- Ba2CoGa (R3m), +0.5% uniaxial strain along [11-20]: DFT-PBEsol (remark: doubtful) mean Fermi velocity ⟨vF⟩ 2.077 10⁵ m/s
- AuFePd2 (#123): WC (remark: doubtful) mean Fermi velocity ⟨vF⟩ 4.641 10⁵ m/s
- MgCd2Sn (P4/mmm): DFT (LDA) (remark: doubtful) mean Fermi velocity ⟨vF⟩ 11.31 10⁵ m/s
- ZnNb (#11), cell parameters taken from MoZn: r2SCAN+rVV10 (remark: doubtful) mean Fermi velocity ⟨vF⟩ 3.717 10⁵ m/s